DFT results

Pr2B4O8ICl (#1) by r2SCAN+rVV10 -> volume 14 Å³ per atom
Tl3MnO6 (#73) by r2SCAN+U+rVV10 -> volume 14 Å³ per atom